Computed values

1. KAuCdS2 [P2/c, monoclinic]: LDA electron effective mass 0.42 m_e
2. La2Al2O2Se3S [Pmc21, orthorhombic]: r²SCAN electron effective mass 0.79 m_e